Simulation summary

Crystal, System, Method, Remark, Result
gaseous Fe(dmae)2, dmae: 2-dimethylaminoethoxo, r2SCAN-D4//PBE0-D3(BJ), a ground state's spin is unsure, energy of the triplet relative to the quintet 4.8 kJ/mol; energy of the broken-symmetry singlet relative to the quintet 41.5 kJ/mol
gaseous Fe(iPr-amd)2, "iPr-amd: N,N'-diisopropylacetamidinato", ωB97M-V//PBE0-D3(BJ), -, energy of the triplet relative to the quintet 45.3 kJ/mol
gaseous Fe(tfac)2, tfac: trifluoroacetylacetonato, ωB97M(2)//PBE0-D3(BJ), -, energy of the triplet relative to the quintet 34.3 kJ/mol
gaseous Fe(acnac)2, acnac: 4-methylamino-3-penten-2-onato, PBE0-D3(BJ), -, energy of the triplet relative to the quintet 57.0 kJ/mol
gaseous ReBr3, -, PBE0-D3(BJ), -, energy of the triplet relative to the quintet 42.6 kJ/mol; energy of the broken-symmetry singlet relative to the quintet 70.9 kJ/mol